First-principles data

When GeSb2SeTe3 (space group Cm) (-1% biaxial strain in the (010) plane) is calculated with DFT (LDA), the strain-induced change in total energy is 1.525 meV per atom and the mean in-plane stress σ∥ (positive = tensile) is -0.886 GPa.